Computed values

scalar-relativistic LDA predicts that an isolated pair of neutral Mo and Au atoms (lowest electronic state found, relative to the separate atoms) (remark: not checked against measurements) has a pair interaction energy at an interatomic distance of 0.8 Å of 697.7 eV, a pair interaction energy at an interatomic distance of 0.9 Å of 417.2 eV, a pair interaction energy at an interatomic distance of 1 Å of 254.7 eV, a pair interaction energy at an interatomic distance of 1.1 Å of 158.1 eV, a pair interaction energy at an interatomic distance of 1.2 Å of 99.24 eV and a pair interaction energy at an interatomic distance of 1.3 Å of 62.62 eV.
scalar-relativistic ωB97M-V predicts that an isolated neutral Cr–Zr atom pair (lowest electronic state found, relative to the separated-atom limit) (remark: not checked against measurements) has a pair interaction energy at an interatomic distance of 0.6 Å of 902.4 eV, a pair interaction energy at an interatomic distance of 0.7 Å of 525.8 eV, a pair interaction energy at an interatomic distance of 0.8 Å of 299.0 eV, a pair interaction energy at an interatomic distance of 0.9 Å of 172.0 eV, a pair interaction energy at an interatomic distance of 1 Å of 101.0 eV and a pair interaction energy at an interatomic distance of 1.1 Å of 59.81 eV.
scalar-relativistic r2SCAN predicts that an isolated neutral Kr–Ta atom pair (lowest electronic state found, relative to the separated-atom limit) (remark: not checked against measurements) has a pair interaction energy at an interatomic distance of 0.35 Å of 8960.1 eV, a pair interaction energy at an interatomic distance of 0.4 Å of 6122.2 eV, a pair interaction energy at an interatomic distance of 0.45 Å of 4318.9 eV, a pair interaction energy at an interatomic distance of 0.5 Å of 3099.0 eV, a pair interaction energy at an interatomic distance of 0.6 Å of 1622.9 eV and a pair interaction energy at an interatomic distance of 0.7 Å of 910.4 eV.
scalar-relativistic PBE0 predicts that an isolated neutral Y–Rh atom pair (lowest electronic state found, relative to the separated-atom limit) (remark: not checked against measurements) has a pair interaction energy at an interatomic distance of 1.3 Å of 37.70 eV, a pair interaction energy at an interatomic distance of 1.4 Å of 20.67 eV, a pair interaction energy at an interatomic distance of 1.5 Å of 10.05 eV, a pair interaction energy at an interatomic distance of 1.6 Å of 3.518 eV, a pair interaction energy at an interatomic distance of 1.8 Å of -2.655 eV and a pair interaction energy at an interatomic distance of 2 Å of -4.427 eV.
scalar-relativistic PBE0 gives an isolated neutral Ca–Rh atom pair (lowest electronic state found, relative to the separated-atom limit) (remark: not checked against measurements) a pair interaction energy at an interatomic distance of 2 Å of -1.587 eV.
scalar-relativistic CCSD(T) predicts that an isolated neutral Rh–Pb atom pair (lowest electronic state found, relative to the separated-atom limit) (remark: not checked against measurements; lacks spin-orbit coupling, which matters here; less sure, as one determinant describes the pair poorly) has a pair interaction energy at an interatomic distance of 2.4 Å of -2.540 eV.
scalar-relativistic MP2 predicts that an isolated neutral Be–Y atom pair (lowest electronic state found, relative to the separated-atom limit) (remark: not checked against measurements) has a pair interaction energy at an interatomic distance of 0.1 Å of 10731.6 eV, a pair interaction energy at an interatomic distance of 0.125 Å of 7411.7 eV, a pair interaction energy at an interatomic distance of 0.15 Å of 5354.9 eV, a pair interaction energy at an interatomic distance of 0.2 Å of 3101.1 eV, a pair interaction energy at an interatomic distance of 0.25 Å of 2003.2 eV and a pair interaction energy at an interatomic distance of 0.3 Å of 1385.6 eV.
scalar-relativistic CCSD(T) predicts that a free pair of neutral chlorine atoms (lowest electronic state found, relative to the separated-atom limit) (remark: not checked against measurements; less sure, as one determinant describes the pair poorly) has a pair interaction energy at an interatomic distance of 0.15 Å of 10259.6 eV, a pair interaction energy at an interatomic distance of 0.2 Å of 5892.9 eV, a pair interaction energy at an interatomic distance of 0.25 Å of 3727.8 eV and a pair interaction energy at an interatomic distance of 0.3 Å of 2566.7 eV.
scalar-relativistic MP2 predicts that an isolated pair of neutral Cl and Ar atoms (lowest electronic state found, relative to the separate atoms) (remark: not checked against measurements) has a pair interaction energy at an interatomic distance of 3 Å of 0.009 eV.
scalar-relativistic LDA gives a free pair of neutral osmium atoms (lowest electronic state found, relative to the separated-atom limit) (remark: not checked against measurements; lacks spin-orbit coupling, which matters here) a pair interaction energy at an interatomic distance of 1.1 Å of 170.7 eV, a pair interaction energy at an interatomic distance of 1.2 Å of 100.5 eV, a pair interaction energy at an interatomic distance of 1.3 Å of 57.37 eV, a pair interaction energy at an interatomic distance of 1.4 Å of 30.73 eV, a pair interaction energy at an interatomic distance of 1.5 Å of 14.49 eV and a pair interaction energy at an interatomic distance of 1.6 Å of 4.712 eV.
scalar-relativistic LDA gives an isolated neutral Sc–I atom pair (lowest electronic state found, relative to the separated-atom limit) (remark: not checked against measurements) a pair interaction energy at an interatomic distance of 2 Å of -0.713 eV, a pair interaction energy at an interatomic distance of 2.2 Å of -3.111 eV and a pair interaction energy at an interatomic distance of 2.4 Å of -3.982 eV.
scalar-relativistic r2SCAN predicts that an isolated neutral S–Mn atom pair (lowest electronic state found, relative to the separated-atom limit) (remark: not checked against measurements) has a pair interaction energy at an interatomic distance of 0.5 Å of 813.3 eV, a pair interaction energy at an interatomic distance of 0.6 Å of 475.0 eV, a pair interaction energy at an interatomic distance of 0.7 Å of 284.5 eV, a pair interaction energy at an interatomic distance of 0.8 Å of 165.7 eV, a pair interaction energy at an interatomic distance of 0.9 Å of 98.05 eV and a pair interaction energy at an interatomic distance of 1 Å of 60.31 eV.
scalar-relativistic LDA predicts that an isolated neutral As–La atom pair (lowest electronic state found, relative to the separated-atom limit) (remark: not checked against measurements) has a pair interaction energy at an interatomic distance of 0.7 Å of 872.7 eV, a pair interaction energy at an interatomic distance of 0.8 Å of 522.4 eV, a pair interaction energy at an interatomic distance of 0.9 Å of 323.6 eV, a pair interaction energy at an interatomic distance of 1 Å of 209.5 eV, a pair interaction energy at an interatomic distance of 1.1 Å of 139.3 eV and a pair interaction energy at an interatomic distance of 1.2 Å of 93.29 eV.
scalar-relativistic Hartree-Fock predicts that a free pair of neutral technetium atoms (lowest electronic state found, relative to the separated-atom limit) (remark: not checked against measurements) has a pair interaction energy at an interatomic distance of 0.7 Å of 902.3 eV, a pair interaction energy at an interatomic distance of 0.8 Å of 531.3 eV, a pair interaction energy at an interatomic distance of 0.9 Å of 310.4 eV, a pair interaction energy at an interatomic distance of 1 Å of 184.0 eV, a pair interaction energy at an interatomic distance of 1.1 Å of 111.2 eV and a pair interaction energy at an interatomic distance of 1.2 Å of 67.61 eV.
scalar-relativistic PBE0 predicts that an isolated neutral P–Ca atom pair (lowest electronic state found, relative to the separated-atom limit) (remark: not checked against measurements) has a pair interaction energy at an interatomic distance of 0.45 Å of 945.2 eV, a pair interaction energy at an interatomic distance of 0.5 Å of 707.6 eV, a pair interaction energy at an interatomic distance of 0.6 Å of 428.4 eV, a pair interaction energy at an interatomic distance of 0.7 Å of 282.0 eV, a pair interaction energy at an interatomic distance of 0.8 Å of 190.9 eV and a pair interaction energy at an interatomic distance of 0.9 Å of 125.8 eV.
scalar-relativistic PBE0 predicts that an isolated pair of neutral O and Rb atoms (lowest electronic state found, relative to the separate atoms) (remark: not checked against measurements) has a pair interaction energy at an interatomic distance of 1.6 Å of 0.491 eV, a pair interaction energy at an interatomic distance of 1.8 Å of -1.616 eV and a pair interaction energy at an interatomic distance of 2 Å of -2.557 eV.
scalar-relativistic CCSD(T) predicts that an isolated neutral P–Ta atom pair (lowest electronic state found, relative to the separated-atom limit) (remark: not checked against measurements; lacks spin-orbit coupling, which matters here) has a pair interaction energy at an interatomic distance of 0.9 Å of 192.7 eV, a pair interaction energy at an interatomic distance of 1 Å of 121.7 eV, a pair interaction energy at an interatomic distance of 1.3 Å of 31.20 eV, a pair interaction energy at an interatomic distance of 1.4 Å of 19.33 eV, a pair interaction energy at an interatomic distance of 1.5 Å of 10.75 eV and a pair interaction energy at an interatomic distance of 1.6 Å of 4.767 eV.
scalar-relativistic CCSD(T) predicts that an isolated pair of neutral N and Xe atoms (lowest electronic state found, relative to the separate atoms) (remark: not checked against measurements) has a pair interaction energy at an interatomic distance of 3 Å of 0.121 eV and a pair interaction energy at an interatomic distance of 3.25 Å of 0.044 eV.
scalar-relativistic MP2 gives an isolated neutral Se–W atom pair (lowest electronic state found, relative to the separated-atom limit) (remark: not checked against measurements; lacks spin-orbit coupling, which matters here) a pair interaction energy at an interatomic distance of 1 Å of 192.2 eV, a pair interaction energy at an interatomic distance of 1.1 Å of 121.5 eV, a pair interaction energy at an interatomic distance of 1.2 Å of 78.15 eV, a pair interaction energy at an interatomic distance of 1.3 Å of 49.26 eV, a pair interaction energy at an interatomic distance of 1.4 Å of 29.48 eV and a pair interaction energy at an interatomic distance of 1.5 Å of 16.58 eV.
scalar-relativistic MP2 predicts that an isolated neutral Rb–Nb atom pair (lowest electronic state found, relative to the separated-atom limit) (remark: not checked against measurements; less sure, as one determinant describes the pair poorly) has a pair interaction energy at an interatomic distance of 2.2 Å of 1.568 eV, a pair interaction energy at an interatomic distance of 2.4 Å of 0.506 eV, a pair interaction energy at an interatomic distance of 2.6 Å of 0.001 eV and a pair interaction energy at an interatomic distance of 2.8 Å of -0.232 eV.
scalar-relativistic CCSD(T) predicts that an isolated pair of neutral Mg and Mo atoms (lowest electronic state found, relative to the separate atoms) (remark: not checked against measurements) has a pair interaction energy at an interatomic distance of 0.25 Å of 5799.7 eV, a pair interaction energy at an interatomic distance of 0.3 Å of 3776.8 eV, a pair interaction energy at an interatomic distance of 0.35 Å of 2594.2 eV, a pair interaction energy at an interatomic distance of 0.4 Å of 1863.3 eV, a pair interaction energy at an interatomic distance of 0.45 Å of 1372.1 eV and a pair interaction energy at an interatomic distance of 0.5 Å of 1007.7 eV.
scalar-relativistic Hartree-Fock predicts that an isolated neutral S–Pb atom pair (lowest electronic state found, relative to the separated-atom limit) (remark: not checked against measurements; lacks spin-orbit coupling, which matters here) has a pair interaction energy at an interatomic distance of 1.6 Å of 11.59 eV, a pair interaction energy at an interatomic distance of 1.8 Å of 2.750 eV, a pair interaction energy at an interatomic distance of 2 Å of -0.957 eV and a pair interaction energy at an interatomic distance of 2.2 Å of -2.078 eV.
scalar-relativistic Hartree-Fock gives an isolated pair of neutral O and Cd atoms (lowest electronic state found, relative to the separate atoms) (remark: not checked against measurements) a pair interaction energy at an interatomic distance of 0.2 Å of 7270.7 eV, a pair interaction energy at an interatomic distance of 0.25 Å of 4503.5 eV, a pair interaction energy at an interatomic distance of 0.3 Å of 2941.0 eV, a pair interaction energy at an interatomic distance of 0.35 Å of 2022.3 eV, a pair interaction energy at an interatomic distance of 0.4 Å of 1450.3 eV and a pair interaction energy at an interatomic distance of 0.45 Å of 1062.9 eV.
scalar-relativistic LDA gives an isolated pair of neutral Si and Y atoms (lowest electronic state found, relative to the separate atoms) (remark: not checked against measurements) a pair interaction energy at an interatomic distance of 1.8 Å of 1.166 eV, a pair interaction energy at an interatomic distance of 2 Å of -1.527 eV and a pair interaction energy at an interatomic distance of 2.2 Å of -2.602 eV.
scalar-relativistic Hartree-Fock predicts that an isolated neutral K–Os atom pair (lowest electronic state found, relative to the separated-atom limit) (remark: not checked against measurements) has a pair interaction energy at an interatomic distance of 0.3 Å of 8288.5 eV, a pair interaction energy at an interatomic distance of 0.35 Å of 5550.4 eV, a pair interaction energy at an interatomic distance of 0.4 Å of 3826.4 eV, a pair interaction energy at an interatomic distance of 0.45 Å of 2690.4 eV, a pair interaction energy at an interatomic distance of 0.5 Å of 1938.2 eV and a pair interaction energy at an interatomic distance of 0.6 Å of 1078.4 eV.
scalar-relativistic ωB97M-V gives an isolated neutral Zn–Tl atom pair (lowest electronic state found, relative to the separated-atom limit) (remark: not checked against measurements; lacks spin-orbit coupling, which matters here) a pair interaction energy at an interatomic distance of 1.1 Å of 130.8 eV, a pair interaction energy at an interatomic distance of 1.2 Å of 83.60 eV, a pair interaction energy at an interatomic distance of 1.3 Å of 54.02 eV, a pair interaction energy at an interatomic distance of 1.4 Å of 35.33 eV, a pair interaction energy at an interatomic distance of 1.5 Å of 23.12 eV and a pair interaction energy at an interatomic distance of 1.6 Å of 15.19 eV.
scalar-relativistic ωB97M-V predicts that an isolated neutral B–Sc atom pair (lowest electronic state found, relative to the separated-atom limit) (remark: not checked against measurements) has a pair interaction energy at an interatomic distance of 0.1 Å of 7851.7 eV, a pair interaction energy at an interatomic distance of 0.125 Å of 5527.4 eV, a pair interaction energy at an interatomic distance of 0.15 Å of 4095.1 eV, a pair interaction energy at an interatomic distance of 0.2 Å of 2452.3 eV, a pair interaction energy at an interatomic distance of 0.25 Å of 1560.1 eV and a pair interaction energy at an interatomic distance of 0.3 Å of 1035.1 eV.
scalar-relativistic Hartree-Fock predicts that an isolated neutral Co–Tl atom pair (lowest electronic state found, relative to the separated-atom limit) (remark: not checked against measurements; lacks spin-orbit coupling, which matters here) has a pair interaction energy at an interatomic distance of 1.6 Å of 17.54 eV, a pair interaction energy at an interatomic distance of 1.8 Å of 8.363 eV, a pair interaction energy at an interatomic distance of 2 Å of 4.051 eV, a pair interaction energy at an interatomic distance of 2.2 Å of 1.854 eV and a pair interaction energy at an interatomic distance of 2.4 Å of 0.798 eV.
scalar-relativistic MP2 predicts that an isolated neutral Ar–Au atom pair (lowest electronic state found, relative to the separated-atom limit) (remark: not checked against measurements) has a pair interaction energy at an interatomic distance of 0.45 Å of 2719.5 eV, a pair interaction energy at an interatomic distance of 0.5 Å of 1972.1 eV, a pair interaction energy at an interatomic distance of 0.6 Å of 1109.9 eV, a pair interaction energy at an interatomic distance of 0.7 Å of 657.4 eV, a pair interaction energy at an interatomic distance of 0.8 Å of 393.1 eV and a pair interaction energy at an interatomic distance of 0.9 Å of 239.9 eV.
scalar-relativistic Hartree-Fock predicts that an isolated pair of neutral Sn and La atoms (lowest electronic state found, relative to the separate atoms) (remark: not checked against measurements) has a pair interaction energy at an interatomic distance of 0.35 Å of 10095.6 eV, a pair interaction energy at an interatomic distance of 0.4 Å of 7053.2 eV, a pair interaction energy at an interatomic distance of 0.45 Å of 5054.0 eV, a pair interaction energy at an interatomic distance of 0.5 Å of 3714.9 eV, a pair interaction energy at an interatomic distance of 0.6 Å of 2054.1 eV and a pair interaction energy at an interatomic distance of 0.7 Å of 1229.2 eV.
scalar-relativistic r2SCAN predicts that an isolated neutral Ca–Xe atom pair (lowest electronic state found, relative to the separated-atom limit) (remark: not checked against measurements) has a pair interaction energy at an interatomic distance of 2 Å of 7.601 eV, a pair interaction energy at an interatomic distance of 2.2 Å of 4.067 eV, a pair interaction energy at an interatomic distance of 2.4 Å of 2.212 eV, a pair interaction energy at an interatomic distance of 2.6 Å of 1.247 eV, a pair interaction energy at an interatomic distance of 2.8 Å of 0.741 eV and a pair interaction energy at an interatomic distance of 3 Å of 0.466 eV.
scalar-relativistic CCSD(T) gives an isolated neutral Co–Au atom pair (lowest electronic state found, relative to the separated-atom limit) (remark: not checked against measurements; less sure, as one determinant describes the pair poorly) a pair interaction energy at an interatomic distance of 1.5 Å of 16.76 eV, a pair interaction energy at an interatomic distance of 1.6 Å of 10.01 eV, a pair interaction energy at an interatomic distance of 1.8 Å of 2.745 eV and a pair interaction energy at an interatomic distance of 2 Å of -0.354 eV.